First-principles data

rev-vdW-DF2 predicts that the Si-terminated C49-TiSi<sub>2</sub>(021) surface with one Si atom 5.1 Å below it replaced by Ti (lattice parameters a < c < b) (remark: this method missed its lab check on pure metals; the real surface would probably be partly covered by its own adatoms) has a substitution energy (Ti taken from solid Ti, Si returned to solid Si) of 1.22 eV. PBEsol on r2SCAN geometries gives Hf-for-W substitution in amorphous W<sub>50</sub>Si<sub>20</sub>N<sub>30</sub> (unweighted average over sites) (remark: not checked against measurements; a learned potential made the glass) a substitution energy (against bulk Hf and bulk W) of -1.56 eV. BEEF-vdW on rescaled rev-vdW-DF2 geometries gives Sc-terminated ScSi(010) with one Si atom 0.4 Å below the surface replaced by Ga (axes c < a < b) (remark: the same calculation in rev-vdW-DF2 missed its lab check on pure metals; run without spin, though it may be magnetic) a substitution energy (Ga taken from gaseous GaH3 minus 3/2 H2, Si returned to solid Si) of -1.19 eV and a segregation energy (from the like site 5.4 Å deep, negative if this site is favored) of -0.30 eV. rev-vdW-DF2 predicts that Nb in place of one Si atom 2.3 Å below the Mo/Si-terminated tetragonal MoSi2(110) surface (remark: this method missed its lab check on pure metals) has a substitution energy (Nb taken from solid Nb, Si returned to solid Si) of 1.73 eV and a segregation energy (from the like site 4.5 Å deep, negative if this site is favored) of -0.50 eV. BEEF-vdW on rescaled rev-vdW-DF2 geometries gives a single substitutional Ag impurity in the surface plane of Mo(111) (remark: the same calculation in rev-vdW-DF2 missed its lab check on pure metals) a substitution energy (Ag taken from solid Ag, Mo returned to solid Mo) of -0.26 eV and a segregation energy (from the like site 5.2 Å deep, negative if this site is favored) of -2.59 eV. BEEF-vdW on rescaled rev-vdW-DF2 geometries predicts that one Ga atom filling a monovacancy 4.5 Å beneath the Ti(0001) surface (remark: the same calculation in rev-vdW-DF2 missed its lab check on pure metals; magnetic, but relaxed without spin) has a substitution energy (Ga taken from gaseous GaH3 minus 3/2 H2, Ti returned to solid Ti) of -2.46 eV. r2SCAN+rVV10 on rescaled rev-vdW-DF2 geometries predicts that one H atom filling a monovacancy 4.6 Å beneath the Nb(110) surface (side-of-vacancy site for H, vacancy formation energy included) (remark: the same calculation in rev-vdW-DF2 missed its lab check on pure metals) has a substitution energy (H taken from gaseous ½ H2, Nb returned to solid Nb) of 2.05 eV. BEEF-vdW on rescaled rev-vdW-DF2 geometries gives Sc in place of one Si atom 5.3 Å below the Si-terminated ZrSi2(021) surface (axes c < a < b) (remark: the same calculation in rev-vdW-DF2 missed its lab check on pure metals) a substitution energy (Sc taken from solid Sc, Si returned to solid Si) of 1.49 eV.